First-principles data

[r²SCAN molecular dynamics] initially bare TiN(100), then modified (N replaced by 2 O: 2.8 per nm²), recoil ejection of TiO from the surface, kick along the outward normal to the group TiO as a whole, which has 3 Ti-N and 2 Ti-O bonds to the surface and whose Ti lies 1.64 Å below the highest atom, 0.71 nm² cell at 0 K, one trajectory after a recoil of 6.981 eV: backward pull on the TiO unit 152.31 fs into the trajectory = 0.26 eV/Å